First-principles data

PBEsol gives ordered LaMg$_{3.5}$Cd$_{0.5}$ in C222 (remark: doubtful: the cell and its end members may not have kept one structure) a LaCd$_{4}$–LaMg$_{4}$ mixing energy (I4/mmm endmembers as reference) of -10.20 meV atom⁻¹.